* Pd$_2$VTe$_4$ (space group C2/m): r²SCAN ΔH$_f$ -0.39 eV/atom
* La$_2$PdSn$_2$ (space group C2/m): r²SCAN ΔH$_f$ -0.94 eV/atom